Simulation summary

| Formula | Space group | System | Theory | Remark | Specific surface energy [J m-2] | experiment |
|---|---|---|---|---|---|---|
| MoRuAl(110) | I4mm | 6.2 Å thick film | DFT (PBEsol) | - | 2.66 | - |
| KLiCu2Cl4(100) | I222 | 12.7 Å thick film | DFT (r2SCAN) | - | 0.39 | - |
| Hf4NbN5(001) | I4/m | 6.7 Å thick film | DFT (r2SCAN) | - | 1.62 | - |
| BaRu2O8(110) | C2/m | 4.7 Å thick film | MACE-MPA-0 (machine-learned potential) | - | 0.03 | - |
| TiCoP(001) | Pnma | 6.8 Å thick film | DFT-LDA | doubtful: it includes the strain energy of another functional's geometry | 3.16 | - |
| RuCuAl2(110) | Fm-3m | 8.4 Å thick film | hybrid DFT (HSE06) | doubtful: it includes the strain energy of another functional's geometry | 1.51 | - |
| BaSI(010) | C2/m | 6.4 Å thick film | PET-OMat-S (machine-learned potential) | - | 0.17 | - |
| MgTi4N5(001) | Immm | 7.5 Å thick film | BEEF-vdW | doubtful: it includes the strain energy of another functional's geometry | 2.94 | - |
| ZrIrSi(100) | Pnma | 13.0 Å thick film | hybrid DFT (HSE06) | doubtful: it includes the strain energy of another functional's geometry | 2.70 | - |
| BaAgSeF(100) | P4/nmm | 8.6 Å thick film | optB88-vdW | doubtful: it includes the strain energy of another functional's geometry | 0.75 | - |
| Nb2TiC3(010) | C2/m | 14.0 Å thick film | DFT (PBEsol) | - | 3.56 | - |
| LaInOSe2 | P4/nmm | (100) surface, 4.1 Å film | hybrid DFT (HSE06) | - | 0.29 | - |
| CsCdInP2(100) | C2/m | 13.7 Å thick film | r2SCAN+SOC | - | 0.28 | - |
| BeZnSn2As4(100) | I-4 | 14.3 Å thick film | PBEsol+D3(BJ) | doubtful: it includes the strain energy of another functional's geometry | 1.09 | - |
| CoTeO3 | Pnma | (001) surface, 10.5 Å film | hybrid DFT (HSE06) | not the ground state | 0.44 | - |
| BaMg2Ga6(100) | Immm | 4.3 Å thick film | DFT (PBEsol) | - | 0.73 | - |
| Nb5Ga3(101) | I4/mcm | 11.3 Å thick film | DFT (PBEsol) | - | 2.35 | - |
| Fe2Pd8Al | C2/m | (001) surface, 17.4 Å film | MACE-MPA-0 (machine-learned potential) | - | 1.71 | - |
| GaP | R-3m | (0001) surface, 6.4 Å film | DFT (r2SCAN) | - | 0.89 | GaP (F-43m): surface energy 2 J/m² (single crystal, (111) face, indentation bend fracture) |
| MgCd2SSe2 | Imm2 | (010) surface, 12.6 Å film | DFT (r2SCAN) | - | 0.38 | - |
| Sc5CO5(100) | C2/m | 4.7 Å thick film | HSEsol | doubtful: it includes the strain energy of another functional's geometry | 2.87 | - |
| MnCr2TeO8 | Cmmm | (010) surface, 9.6 Å film | MS0 | not the ground state; doubtful: it includes the strain energy of another functional's geometry | 0.82 | - |
| Cu2HgGeS3Te | Cm | (010) surface, 11.9 Å film | BEEF-vdW | doubtful: it includes the strain energy of another functional's geometry | 0.33 | - |
| SrScSn | P4/nmm | (100) surface, 11.9 Å film | WC | doubtful: it includes the strain energy of another functional's geometry | 0.93 | - |